Simulation summary

DFT-PBEsol run on Zr2CrMnCo2 (space group Cmcm, orthorhombic) (remark: doubtful) finished: V/N = 13.8 Å3/atom
HISS run on rock-salt GaTe (space group Fm-3m), at 2 GPa finished: calculated E_gap = 0.00 eV [experiment: GaTe (C2/m) at ambient pressure: band gap 1.66 eV (298 K)]
PBEsol+DMFT run on Ti3HfCN3 (space group P4/mmm) finished: calculated E_gap = 0.00 eV
DFT (LDA) run on Fe4IrPdSi2 (space group P-4m2, tetragonal) (remark: doubtful: it relaxed to a cell whose proportions differ from the given one's by over 8%) finished: magnetization M = 1.06 μB per atom
MACE-MPA-0 (machine-learned potential) run on inverse perovskite Ca3SnO, uniaxial strain ∥ [111]: +1.5% finished: strain energy per atom = 1.962 meV per atom, longitudinal stress in uniaxial tension (+) or compression (−) = 1.800 GPa
DFT (r2SCAN) run on Zr4N5 (space group I4/m), +1.6% biaxial strain in the (001) plane, other dimensions held finished: density of states within about 0.2 eV of the Fermi energy = 0.210 states/eV per atom, strain energy per atom = 7.797 meV per atom, average in-plane stress (tensile positive) = 5.896 GPa
LAK run on ordered NbAs0.5P0.5 (space group Cm, monoclinic) finished: density of states within about 0.4 eV of the Fermi energy = 0.233 states/eV per atom
DFT (r2SCAN) run on LaHgGa2Al4 (space group P4/mmm, tetragonal) finished: C33 = 142.4 GPa, C44 = 58.14 GPa, Poisson's ratio ν_H in the Hill approximation = 0.281, aggregate compressional wave velocity V_P = 4.641 km s⁻¹, speed of sound (shear waves, polycrystal) = 2.562 km s⁻¹, Θ_D (elastic) = 310.0 K
DFT-PBEsol run on BaPtN (space group P4_2/mmc, tetragonal), +6.75% shear, axes [100] and [001] finished: density of states within about 0.2 eV of the Fermi energy = 0.284 states/eV per atom, strain energy per atom = 9.775 meV per atom, stress in shear = 2.280 GPa
DFT (r2SCAN) run on UPd2Ga2 (space group I4/mmm, tetragonal) finished: V/N = 18.5 Å3/atom
GW (G0W0 from PBE) run on magnesium sulfide (MgS) (space group P3m1, trigonal) finished: calculated E_gap = 4.88 eV
MACE-MPA-0+D3(BJ) (machine-learned potential) run on Sr2TeSeV4O16 (space group C2/m, monoclinic), uniaxial strain ∥ [100]: +1.5% finished: strain energy per atom = 0.525 meV per atom, longitudinal stress in uniaxial tension (+) or compression (−) = 0.744 GPa
DFT-PBEsol run on AgGa2PSe2 (space group I-4m2, tetragonal) finished: photon energy at which the absorption coefficient reaches 10 μm⁻¹ = 1.980 eV, power reflection coefficient at 589 nm = 31.06 %, optical constant n at 589 nm = 3.419, absorption index k at 589 nm = 0.557, optical constant n at 193 nm = 1.920, absorption index k at 193 nm = 2.403
DFT (r2SCAN) run on BST50 (BaSrTi2O6) (space group P4/mmm, tetragonal) finished: V/N = 12.4 Å3/atom
hybrid DFT (HSE06) run on Sr3MgFe2O9 (space group P-3m1, trigonal), (0001) in-plane biaxial strain of -4.5%, no out-of-plane cell relaxation finished: magnetization M = 0.00 μB per atom
DFT (LDA) run on TaW5Mo4 (space group P4/mmm, tetragonal), (001) in-plane biaxial strain of +3%, no out-of-plane cell relaxation (remark: doubtful) finished: density of states within about 0.2 eV of the Fermi energy = 0.581 states/eV per atom